Simulation summary

At the r2SCAN level, a neutral vacant Sr site in strontium zinc molybdenum oxide (Sr2ZnMoO6) (I4/m) (supercell of 30 atoms) (remark: doubtful) shows a net spin moment of the cell of 2 μB and a largest spin moment on one atom of 0.378 μB.
At the revTPSS level, Ga substituting for Zn in ZnAl2O4 spinel (Fd-3m) (25% Ga) (remark: doubtful) shows a net spin moment of the cell of 0.206 μB and a largest spin moment on one atom of 0.064 μB.
According to PBEsol, a substitutional Cl impurity at the S site (site 1 of 5) in a sheet of titanium tin sulfide (TiSn4S10) (with 5% chlorine) (remark: doubtful) has a net spin moment of the cell of 0.333 μB and a largest spin moment on one atom of 0.093 μB.
At the PBEsol+D3 level, a substitutional Si impurity at the N site (site 2 of 2) in B3N2P (R32) (sublattice concentration 1/12) (remark: doubtful) shows a net spin moment of the cell of 0.411 μB and a largest spin moment on one atom of 0.015 μB.
At the LDA level, a neutral In-on-P antisite defect in In3GaPAs3 (R3m) (supercell of 32 atoms) (remark: doubtful: the moment doesn't fit the electron count, so bands are partly filled on this k-mesh) shows a net spin moment of the cell of 0.654 μB and a largest spin moment on one atom of 0.161 μB.
According to r2SCAN+rVV10, a substitutional Au impurity at the Pb site in molybdomenite (lead(II) selenite) (sublattice concentration 1/6) has a net spin moment of the cell of 1 μB and a largest spin moment on one atom of 0.466 μB.
At the revPBE+D3(BJ) level, a neutral vacant Ga site in indium gallium selenide (In3GaSe4) (P3m1) (supercell of 32 atoms) (remark: doubtful: the moment doesn't fit the electron count, so bands are partly filled on this k-mesh) shows a net spin moment of the cell of 0.787 μB and a largest spin moment on one atom of 0.113 μB.
According to PBE, a neutral vacant Si site in Si2GeO6 (C2) (supercell of 36 atoms) has a net spin moment of the cell of 2 μB and a largest spin moment on one atom of 0.545 μB.
At the r2SCAN level, Mn substituting for Cd in wurtzite CdS (P63mc) (25% Mn) shows a net spin moment of the cell of 5 μB and a largest spin moment on one atom of 4.224 μB.
According to TPSS, a neutral vacant Mg site in Na2MgSn intermetallic (P6_3/mmc) (biaxial ε∥ = +1.5% on (0001), 32 atoms/cell) (remark: doubtful) has a net spin moment of the cell of 0.180 μB and a largest spin moment on one atom of 0.023 μB.
According to r2SCAN+D3(BJ)-ATM, a neutral Sr interstitial in BaSrHf2O6 (Cmmm) (30-atom cell) (remark: doubtful) has a net spin moment of the cell of 0.222 μB and a largest spin moment on one atom of 0.035 μB.
At the PBEsol level, a neutral Bi-on-Tl antisite in TlBiSe2 (R-3m) (28-atom cell) (remark: doubtful) shows a net spin moment of the cell of 0.191 μB and a largest spin moment on one atom of 0.036 μB.
According to PBEsol, Al substituting for Si in ZnSiO3 (R32) (1 in 8) (remark: doubtful) has a net spin moment of the cell of 0.195 μB and a largest spin moment on one atom of 0.015 μB.
At the vdW-DF-cx level, a substitutional Pb impurity at the In site (site 1 of 3) in In7PAs6 (R3) (sublattice concentration 1/14) (remark: doubtful) shows a net spin moment of the cell of 0.258 μB and a largest spin moment on one atom of 0.024 μB.
At the r2SCAN+D3(BJ) level, a substitutional In impurity at the Si site in Sn3GeSi2N8 (C2) (sublattice concentration 1/4) (remark: doubtful: the moment doesn't fit the electron count, so bands are partly filled on this k-mesh) shows a net spin moment of the cell of 0.546 μB and a largest spin moment on one atom of 0.152 μB.
At the PBEsol level, a neutral vacant Si site (site 2 of 13) in GeSi13 (R3m) (supercell of 42 atoms) shows a net spin moment of the cell of 0.093 μB and a largest spin moment on one atom of 0.010 μB.